Calculated properties

According to r2SCAN+D3(BJ), a sheet of Hf4VS8Se2 (space group Cm) (1 layer) has a cleavage energy Ecl of 0.34 J/m². At the r²SCAN level, substitutional palladium on the nickel site (Pd_Ni) in monoclinic Ti₃Ni₄Ge₂Si₂ (space group C2/m) (1/12 substitution) shows a substitution energy E_sub of 0.34 eV. According to GGA-PBEsol, substitutional aluminum on the silicon site (Al_Si) in tetragonal palladium silicide (space group P4/nmm) (1/8 substitution) has a density of electronic states g(E) within roughly 0.4 eV on either side of the Fermi level of 0.152 states/eV per atom. At the PET-OMat-S (machine-learned potential) level, tetragonal GeScBiTe₄ (space group I4̄m2) (remark: doubtful: the cell and its end members may not have kept one structure) shows a GeSc₂Te₄–GeBi₂Te₄ mixing energy (I4̄m2 endmembers as reference) of 18.17 meV per atom. At the r²SCAN level, a (100) slab of BaAgSb (thickness ≈ 7 Å, indices referred to the ordered cell, Au substituted for the outermost Ag) shows a calculated Eg of 0.00 eV. According to HISS, the (010) face of orthorhombic NbPtSi (space group Pnma) (t_film = 9.5 Å) has a work function of 4.70 eV. At the r²SCAN level, the neutral copper interstitial (Cuᵢ) in orthorhombic LaInPo₂ (space group Amm2) (simulation box of 24 atoms) shows a largest atomic shift in the host crystal of 0.138 angstrom. At the MACE-MPA-0 (machine-learned potential) level, cubic Ti₄CO₃ (space group Pm3̄m) shows a bulk modulus B of 241 GPa.